Relaxed structures from a DFT study of an ordered monolayer of the thiol C8H18S (R-SH → RS* + ½ H2, R = octyl) on bare NiAl(110)

They can include metastable forms, forms that only their symmetry keeps from distorting, and reference structures, such as a clean host or a free molecule. Many lattices were held, and may come from another functional. Learned potentials proposed many of the starting structures, and made any amorphous part.

A slab (8 Al, 8 C, 17 H, 8 Ni and 1 S atoms), relaxed in rev-vdW-DF2 with the first 8 atoms held:
42
Lattice="5.7149 0 0 0 4.0411 0 0 0 36" pbc="T T F"
Al 1.429 0 1
Al 4.286 0 1
Ni 0 2.021 1
Ni 2.857 2.021 1
Ni 0 0 3.021
Ni 2.857 0 3.021
Al 1.429 2.021 3.021
Al 4.286 2.021 3.021
Ni 0.008 1.961 5.07
Ni 2.848 1.963 5.069
Al 1.428 3.977 5.061
Al 4.287 3.983 5.055
Al 1.429 1.935 7.073
Al 4.286 1.946 7.112
Ni 2.928 3.993 7.068
Ni 5.649 3.991 7.07
S 1.422 3.569 8.78
H 5.254 1.506 10.054
H 2.003 1.767 10.326
C 1.338 2.642 10.411
H 4.969 3.139 10.682
C 5.628 2.256 10.778
H 1.766 3.344 11.148
H 3.744 0.534 11.959
C 5.554 1.699 12.204
H 0.506 0.821 12.293
H 3.47 2.181 12.539
C 4.143 1.309 12.644
H 0.24 2.454 12.909
H 2.302 3.638 13.91
C 4.094 0.8 14.086
H 4.777 3.977 14.193
H 2.006 1.258 14.43
C 2.696 0.403 14.56
H 4.495 1.585 14.757
H 0.861 2.754 15.845
C 2.658 3.979 16.017
H 3.36 3.134 16.145
H 0.555 0.368 16.416
C 1.261 3.565 16.478
H 3.04 0.747 16.667
H 1.264 3.206 17.519

A slab (8 Al, 8 C, 17 H, 8 Ni and 1 S atoms), relaxed in rev-vdW-DF2 with the first 8 atoms held:
42
Lattice="-2.8575 4.0411 0 -2.8575 -4.0411 0 0 0 36" pbc="T T F"
Ni -2.857 -2.02 1
Al -4.286 0 1
Al -1.429 0 1
Ni -2.857 2.021 1
Al -1.429 -2.021 3.021
Ni -2.857 0 3.021
Ni 0 0 3.021
Al -1.429 2.021 3.021
Al -1.402 -0.05 5.037
Ni -2.829 1.98 5.048
Ni -2.901 -2.054 5.095
Al -4.308 -0.027 5.054
Ni -2.819 -0.023 6.917
Al -4.282 2.005 7.058
Ni -2.853 4.029 7.115
Al -1.423 1.931 7.25
S -4.77 -0.692 9.065
H -3.544 1.639 9.724
H -1.965 -0.272 9.96
C -3.09 2.511 10.226
C -1.289 -0.587 10.777
H -2.445 2.129 11.035
H -0.804 0.329 11.161
H -2.56 -2.17 11.506
H -3.895 -0.079 11.776
C -2.083 -1.255 11.902
C -3.146 -0.363 12.538
H -1.381 -1.596 12.687
H -2.68 0.583 12.872
H -4.264 -1.992 13.417
H -2.861 -4.003 13.63
C -3.833 -1.023 13.732
C -4.926 -0.172 14.373
H -3.072 -1.274 14.495
H -4.509 0.815 14.651
H -3.107 2.238 15.333
H -1.71 0.279 15.557
C -2.684 3.22 15.613
H -4.742 -1.036 16.345
C -0.906 0.035 16.27
H -3.345 -3.052 16.63
H -1.363 -0.476 17.132

A slab (8 Al, 8 C, 17 H, 8 Ni and 1 S atoms), relaxed in rev-vdW-DF2 with the first 8 atoms held:
42
Lattice="5.7149 0 0 0 4.0411 0 0 0 36" pbc="T T F"
Al 1.429 0 1
Al 4.286 0 1
Ni 0 2.021 1
Ni 2.857 2.021 1
Ni 0 0 3.021
Ni 2.857 0 3.021
Al 1.429 2.021 3.021
Al 4.286 2.021 3.021
Ni 0.009 1.964 5.068
Ni 2.848 1.965 5.063
Al 1.428 3.978 5.063
Al 4.286 3.985 5.057
Al 1.429 1.935 7.072
Al 4.286 1.947 7.109
Ni 2.925 3.995 7.07
Ni 5.65 3.99 7.069
S 1.424 3.56 8.783
H 5.265 1.485 10.074
H 2.012 1.746 10.311
C 1.353 2.624 10.408
H 4.984 3.126 10.68
C 5.644 2.244 10.785
H 1.791 3.319 11.147
H 3.772 0.53 12
C 5.576 1.709 12.22
H 0.533 0.836 12.322
H 3.49 2.187 12.547
C 4.167 1.32 12.668
H 0.261 2.478 12.912
H 2.344 3.656 13.969
C 4.123 0.841 14.12
H 4.814 4.027 14.245
H 2.029 1.285 14.452
C 2.729 0.44 14.601
H 4.516 1.643 14.776
H 0.917 2.796 15.923
C 2.697 0.008 16.069
H 3.411 3.218 16.218
H 0.587 0.417 16.458
C 1.305 3.626 16.538
H 3.064 0.839 16.7
H 1.313 3.29 17.586

A slab (20 Al, 16 C, 34 H, 20 Ni and 2 S atoms), relaxed in rev-vdW-DF2 with the first 20 atoms held:
92
Lattice="-8.5724 8.0821 0 -2.8575 -4.0411 0 0 0 36" pbc="T T F"
Ni -2.857 -2.02 1
Al -4.286 0 1
Al -1.429 0 1
Ni -8.572 2.021 1
Ni -5.715 2.021 1
Ni -2.858 2.021 1
Al -10.001 4.041 1
Al -7.144 4.041 1
Al -4.286 4.041 1
Ni -8.572 6.062 1
Al -4.286 -2.021 3.021
Al -1.429 -2.021 3.021
Ni -5.715 0 3.021
Ni -2.857 0 3.021
Ni 0 0 3.021
Al -7.144 2.021 3.021
Al -4.286 2.021 3.021
Ni -8.572 4.041 3.021
Ni -5.715 4.041 3.021
Al -7.144 6.062 3.021
Ni -5.701 1.991 5.01
Al -4.288 4.015 5.019
Ni -2.93 -2.099 5.124
Al -1.476 -0.062 5.087
Al -4.281 -0.05 5.066
Ni -8.551 2.014 5.059
Ni -2.854 1.963 5.105
Al -9.998 4.012 5.063
Al -7.122 4.011 5.056
Ni -8.545 6.021 5.056
Ni -5.78 -0.041 6.938
Ni -5.669 4.02 7.004
Al -9.998 6.044 7.024
Ni -0.045 -0.058 7.052
Al -4.331 1.999 7.141
Ni -8.444 4.005 7.073
Al -7.089 5.994 7.113
Ni -2.974 -0.053 7.165
Al -7.086 1.978 7.181
Al -4.367 -2.145 7.293
S -10 3.81 8.747
S -3.477 -1.007 9.18
H -5.758 -0.193 9.434
H -4.289 1.848 9.741
H -7.568 5.661 9.81
C -4.871 -0.205 10.095
C -7.334 6.665 10.202
H -0.794 -0.804 10.554
C -4.564 1.196 10.596
H -6.628 1.832 10.622
H -9.196 2.602 10.677
H -5.079 -0.883 10.94
H -2.13 -2.862 10.982
H -5.302 3.896 11.095
C -8.422 7.189 11.126
H -3.68 1.176 11.263
C -5.771 1.791 11.325
C -10.935 4.487 11.774
C -5.526 3.181 11.911
H -8.602 6.424 11.905
H -1.553 1.058 12.024
H -6.075 1.106 12.139
H -7.589 3.821 12.082
H -2.93 -0.974 12.358
H -10.014 4.374 12.381
C -3.49 -3.037 12.64
H -4.624 3.149 12.554
C -6.711 3.676 12.743
H -6.261 5.799 12.828
C -3.179 -1.649 13.199
H -5.243 -1.031 13.407
H -0.86 0.307 13.468
H -6.997 2.882 13.458
C -6.448 4.962 13.526
H -3.807 1.018 13.638
H -2.266 -1.701 13.826
H -8.536 5.39 13.903
C -4.318 -1.044 14.019
H -5.518 4.844 14.115
C -4.027 0.374 14.508
H -10.116 3.44 14.528
C -7.592 5.326 14.476
H -6.104 1.003 14.722
H -4.54 -1.695 14.886
H -3.105 0.366 15.119
H -7.733 4.501 15.197
C -7.362 6.636 15.227
C -5.174 0.979 15.316
H -4.952 2.012 15.629
H -9.297 2.548 15.83
H -8.196 6.865 15.91
H -5.378 0.388 16.224

A slab (20 Al, 16 C, 34 H, 20 Ni and 2 S atoms), relaxed in rev-vdW-DF2 with the first 20 atoms held:
92
Lattice="2.8575 8.0821 0 -5.7149 4.0411 0 0 0 36" pbc="T T F"
Ni -2.857 2.021 1
Ni 0 2.021 1
Al -4.286 4.041 1
Al -1.429 4.041 1
Al 1.429 4.041 1
Ni -2.857 6.062 1
Ni 0 6.062 1
Al -1.429 8.082 1
Al 1.429 8.082 1
Ni -2.858 10.103 1
Ni 0 0 3.021
Al -1.429 2.021 3.021
Ni -2.857 4.041 3.021
Ni 0 4.041 3.021
Al -4.286 6.062 3.021
Al -1.429 6.062 3.021
Al 1.429 6.062 3.021
Ni -2.857 8.082 3.021
Ni 0 8.082 3.021
Al -1.429 10.103 3.021
Ni -2.835 2.017 5.04
Al -4.276 4.055 5.023
Al -1.437 4.076 4.998
Ni -2.848 6.092 5.038
Al -4.265 8.103 5.049
Ni -0.011 2.028 5.057
Ni 0.014 6.094 5.098
Al -1.46 8.105 5.086
Al 1.429 8.105 5.097
Ni -2.888 10.139 5.112
Ni -0.045 4.05 6.906
Ni -5.552 4.032 7.035
Ni -2.826 4.073 6.965
Al -1.434 2.132 7.132
Al -4.26 6.069 7.104
Ni -0.13 8.048 7.071
Al -1.381 10.135 7.099
Al -1.468 6.052 7.176
Al 1.395 6.094 7.213
Ni -2.916 8.079 7.155
S 1.455 8.432 8.618
S -3.519 9.039 9.148
H 0.084 3.777 9.268
C 0.719 4.288 10.016
H -0.294 6.184 9.989
H -3.141 2.24 10.188
H -0.845 8.651 10.282
C 1.291 8.867 10.426
H -2.029 4.505 10.534
H -0.787 1.538 10.63
H 1.104 3.529 10.72
C -0.062 5.385 10.722
C -0.116 9.362 10.715
H 1.535 7.938 10.967
C -1.374 4.894 11.339
H -2.243 6.87 11.408
H 0.569 5.852 11.502
H -4.122 5.307 11.887
H -1.982 10.984 11.946
H -1.177 4.047 12.024
H -2.541 9.312 11.975
C -2.089 6.015 12.096
C -0.405 9.53 12.21
C -1.835 10.013 12.459
H -2.549 2.165 12.659
C -3.43 5.603 12.701
H -0.245 8.565 12.727
H -1.425 6.387 12.902
H -4.182 7.623 12.935
H -0.381 1.967 13.285
H -3.291 4.699 13.326
C -4.072 6.705 13.546
H 1.984 7.601 13.634
H 1.384 5.938 13.672
C -2.191 10.157 13.938
C 0.28 2.273 14.117
C 2.101 6.631 14.154
H -0.538 4.289 14.301
H -3.389 6.976 14.375
H -2.072 9.179 14.444
H -1.474 10.845 14.428
H 0.397 1.376 14.754
C -0.386 3.389 14.921
H -1.371 3.078 15.308
H -0.443 6.768 15.318
H 0.262 8.401 15.352
C 1.718 6.8 15.624
H 0.235 3.682 15.783
C 0.322 7.396 15.805
H 1.778 5.819 16.131
H 2.464 7.446 16.124
H 0.052 7.49 16.868

A slab (20 Al, 16 C, 34 H, 20 Ni and 2 S atoms), relaxed in rev-vdW-DF2 with the first 20 atoms held:
92
Lattice="-8.5724 8.0821 0 -2.8575 -4.0411 0 0 0 36" pbc="T T F"
Ni -2.857 -2.02 1
Al -4.286 0 1
Al -1.429 0 1
Ni -8.572 2.021 1
Ni -5.715 2.021 1
Ni -2.858 2.021 1
Al -10.001 4.041 1
Al -7.144 4.041 1
Al -4.286 4.041 1
Ni -8.572 6.062 1
Al -4.286 -2.021 3.021
Al -1.429 -2.021 3.021
Ni -5.715 0 3.021
Ni -2.857 0 3.021
Ni 0 0 3.021
Al -7.144 2.021 3.021
Al -4.286 2.021 3.021
Ni -8.572 4.041 3.021
Ni -5.715 4.041 3.021
Al -7.144 6.062 3.021
Al -9.997 4.012 5.007
Ni -8.556 6.039 4.988
Ni -2.874 -2.053 5.082
Al -4.264 -0.026 5.065
Al -1.441 -0.036 5.07
Ni -8.554 1.969 5.14
Ni -5.749 1.98 5.063
Ni -2.822 1.986 5.098
Al -7.136 4.005 5.087
Al -4.323 3.992 5.059
Ni -5.744 -0.028 6.931
Ni -11.392 4.017 6.958
Ni -8.656 4.005 6.951
Ni -2.833 -0.012 7.116
Al -4.286 2.001 7.088
Al -9.953 6.031 7.081
Ni -5.743 4.024 7.153
Al -7.195 6.041 7.168
Al -4.277 -2.098 7.266
Al -7.165 1.927 7.285
S -3.605 -0.768 9.109
S -6.676 3.33 9.123
H -0.652 -0.391 9.526
H -1.997 -2.551 9.551
H -5.137 1.505 9.675
H -6.615 -0.444 9.964
C -2.311 -1.644 10.103
C -5.522 2.382 10.228
C -1.112 -0.781 10.458
H -8.328 5.626 10.645
C -4.385 3.218 10.793
H -9.734 3.604 10.759
H -2.837 -1.985 11.01
H -1.442 0.102 11.037
H -6.171 2.002 11.036
H -3.105 1.532 11.198
C -8.65 6.497 11.25
H -4.797 4.104 11.312
H -4.614 -0.435 11.636
C -10.279 3.266 11.662
C -3.532 2.387 11.758
H -6.115 5.627 12.01
H -7.556 3.663 12.236
H -10.605 4.181 12.192
H -9.129 6.08 12.156
C -5.26 -0.869 12.421
H -4.18 1.947 12.539
C -9.336 2.472 12.565
H -4.083 -2.635 12.851
H -5.681 -0.011 12.979
H -2.586 -0.607 13.078
C -8.144 3.272 13.088
C -4.417 -1.717 13.374
H -7.05 6.116 13.426
H -6.875 1.569 13.455
H -8.512 4.162 13.636
H -5.431 3.644 13.748
C -3.192 -0.988 13.923
C -7.241 2.453 14.01
H -2.19 1.972 14.213
H -2.021 -2.771 14.253
H -3.515 -0.092 14.487
H -9.013 7.282 14.473
C -6.052 3.235 14.561
C -2.313 -1.865 14.816
H -7.843 2.053 14.846
H -5.407 2.601 15.192
H -6.39 4.085 15.176
C -1.06 -1.15 15.316
H -2.907 -2.223 15.676
H -1.322 -0.266 15.92
H -9.009 6.273 15.941
